Task: estimate the rev-vdW-DF2 result for an ordered monolayer of the thiol C11H22S (R-SH → RS* + ½ H2, R = undec-10-enyl) on Cu(111) (clean surface) (coverage 3.64 molecules nm⁻², 1 per surface cell) (remark: not checked against measurements).
Answer: work function of the uncoated surface 5.07 eV